LiCd₃ (P6₃/mmc)
functional: r²SCAN
interband ε2 (3 eV): 7.3
interband ε2 (5 eV): 1.7